DFT results

formula & symmetry & theory & result \\
\hline
CHfNTi & R3m & r2SCAN & mean net atomic charge of Hf from Bader analysis 2.08 e; mean net atomic charge of Ti from Bader analysis 1.83 e; mean net atomic charge of C from Bader analysis -2.06 e; mean net atomic charge of N from Bader analysis -1.86 e \\
KSe3 & C2 & r²SCAN+rVV10 & per-atom electron population of the occupied K(3p) states 6.0; occupied K 3p band center relative to the valence band maximum -14.02 eV; per-atom electron population of the occupied Se(4p) states 4.3; occupied Se 4p band center relative to the valence band maximum -3.08 eV \\
Cl4Cs2KTl & P2/m & r²SCAN+rVV10 & per-atom electron population of the occupied Cs(5p) states 6.0; occupied Cs 5p band center relative to the valence band maximum -6.87 eV; per-atom electron population of the occupied K(3p) states 6.0; occupied K 3p band center relative to the valence band maximum -11.87 eV; per-atom electron population of the occupied Tl(6s) states 1.9; occupied Tl 6s band center relative to the valence band maximum -2.97 eV \\
Ti5NbCo4 & P4/mmm & r2SCAN & mean net atomic charge of Ti from Bader analysis 1.22 e; mean net atomic charge of Nb from Bader analysis -0.69 e; mean net atomic charge of Co from Bader analysis -1.36 e \\
C13H8Cl4N2 & P-1 & r²SCAN+rVV10 & per-atom electron population of the occupied Cl(3p) states 5.1; occupied Cl 3p band center relative to the valence band maximum -3.54 eV \\
Ga2Se2SrTe2 & Cccm & r2SCAN & bandgap (r2SCAN, SOC not included) 1.32 eV \\
C7H3NO4Zn & Pna21 & r²SCAN+rVV10 & mean net atomic charge of Zn from Bader analysis 1.40 e; mean net atomic charge of C from Bader analysis 0.66 e; mean net atomic charge of O from Bader analysis -1.25 e; mean net atomic charge of N from Bader analysis -1.34 e; mean net atomic charge of H from Bader analysis 0.12 e \\
Br2Cl4NpRb2 & I4/mmm & r²SCAN+rVV10 shifted to the HSE06 gap & refractive index perpendicular to the c axis at 589 nm 1.76; n (E ∥ c, λ = 589 nm) 1.79 \\